Simulation summary

| compound | symmetry | system | method | calculated lowest direct band-gap energy E<sub>dir</sub> [eV] |
|---|---|---|---|---|
| ScGaAlN3 | P3m1 | - | GW (G0W0@PBE) | 3.303 |
| tetragonal Hf<sub>3</sub>Ba<sub>4</sub>O<sub>10</sub> | I4/mmm, #139 | -3% [001] uniaxial strain, lateral dimensions fixed | r²SCAN | 4.188 |